- Si(001)/SiO<sub>2</sub> interface (model A, ε = -0.8%) with Si hopping via O-Si⁴⁺-O around site 17 (θ(Si-O-Si) = 142°, 165°): r2SCAN (VASP, on a learned potential's structure) migration barrier height ΔE<sub>m</sub> 0.91 eV